Computed values

Within HSE03, Ag3NbS4 (No. 215) is found to have a calculated minimum direct band gap of 2.673 eV.